{"compound": "In₄AgCs", "space_group": "P4/nmm, No. 129", "method": "r2SCAN+rVV10", "bulk modulus K [GPa]": 24}
{"compound": "Sc4Ge7Cl", "space_group": "Cmcm", "method": "r2SCAN+rVV10", "magnetic moment [μB/atom]": 0.0}
{"compound": "Nb₂Hg₂O₇", "space_group": "Ima2, No. 46", "method": "r²SCAN", "calculated band gap Eg [eV]": 1.1, "experimental value": "Nb2Hg2O7 (Fd-3m): band gap 1.8 eV (n-type electrode)"}
{"compound": "MnAlSi", "space_group": "I4mm", "method": "derived from r2SCAN, and from the RPA on the lowest face (on RPBE's orbitals, with r2SCAN's relaxation)", "RPA Griffith toughness [MPa √m]": 1.22}
{"compound": "BeZn₃Te₄", "space_group": "P3m1, No. 156", "system": "H interstitial", "method": "the study of a defect (r2SCAN+rVV10, against HSE06's band edges)", "E_form (mid-gap Fermi level, growth conditions favoring the defect) [eV]": 0.90}
{"compound": "BeZnSiO₄", "space_group": "I4̄, No. 82", "method": "r²SCAN", "shear modulus μ [GPa]": 72, "E [GPa]": 183}
{"compound": "ZrBaKSbO₆", "space_group": "P4/nmm, No. 129", "method": "r²SCAN", "atomic volume [Å³ per atom]": 14}
{"compound": "Na₂GeO₃ (sodium germanate)", "space_group": "Cmc2₁, No. 36", "system": "(100) facet", "method": "GGA-PBEsol", "valence band maximum below the vacuum level [eV]": 4.9}
{"compound": "Si₂O₃S", "space_group": "C2/m, No. 12", "method": "r2SCAN+rVV10", "calculated band gap Eg [eV]": 5.3}
{"compound": "WMgN₂", "space_group": "R3m, No. 160", "method": "r²SCAN", "D_calc [g cm⁻³]": 10.02, "signed distance to the hull of all other phases (positive above) [meV/atom]": 39, "crystal binding energy relative to isolated atoms [eV atom⁻¹]": 5.85}
{"compound": "AlZn₂Ti", "space_group": "P4/mmm, No. 123", "method": "r²SCAN", "D_calc [g cm⁻³]": 5.79, "signed distance to the hull of all other phases (positive above) [meV/atom]": -13, "crystal binding energy relative to isolated atoms [eV atom⁻¹]": 3.16, "density of states at the Fermi level [per eV per atom]": 0.35}
{"compound": "MnTiSb", "space_group": "Pnma, No. 62", "method": "r²SCAN", "D_calc [g cm⁻³]": 6.78, "signed distance to the hull of all other phases (positive above) [meV/atom]": 17, "crystal binding energy relative to isolated atoms [eV atom⁻¹]": 3.87, "density of states at the Fermi level [per eV per atom]": 0.29}